| formula | symmetry | theory | energy of formation [eV per atom] |
|---|---|---|---|
| Li6Co3I14 | P-1, #2 | r2SCAN+rVV10 | -0.76 |
| Mn2C | Pbcn, #60 | r2SCAN meta-GGA | -0.05 |
| Ca2FeN2 | C2/m | r2SCAN meta-GGA | -0.90 |
| HfReBN | Cmcm | DFT (PBE) | -0.88 |
| Ir10B | P3m1 | r2SCAN meta-GGA | -0.03 |
| Na2SrCdAs2 | Pmc2_1, #26 | r2SCAN+rVV10 | -0.83 |
| Lu3O3(BO3) | C2/m | r2SCAN+rVV10 | -3.59 |
| RbLi3SiO4 | P2 | r2SCAN meta-GGA | -2.37 |